{"compound": "YBiO2Se", "space_group": "P21/m", "method": "r2SCAN meta-GGA", "volume [Å³ per atom]": 19.3}